Q: What does DD-PBE0 on HSE06 geometries give for a defect pair of an O vacancy defect and a F-for-O substitution (Vac_O–F_O) in HfZrO4 in Pc (polar orthorhombic phase, Hf and Zr in alternate (001) planes, charge 0, spin 1/2, on the O site with 2 Hf and 1 Zr at a mean 2.11 Å and the O site with 2 Hf and 2 Zr at a mean 2.19 Å, about C1 symmetry, nucleus: Zr with 7 O at 2.03 to 2.30 Å, 3.56 Å from the atom with the most spin) (remark: not checked against measurements)?
A: The quadrupole coupling eQVzz/h of ⁹¹Zr is 23.6 MHz.

Q: What does HSE06 give for interstitial O in monoclinic ZrO2 in P21/c (charge +1, spin 1/2, about C1 symmetry, nucleus: Zr with 8 O at 2.10 to 2.30 Å, 2.19 Å from the atom with the most spin) (remark: this charge is never the stable one; the sign means little, as η is near 1)?
A: The quadrupole coupling eQVzz/h of ⁹¹Zr is 33.2 MHz and the field-gradient asymmetry η is 0.91.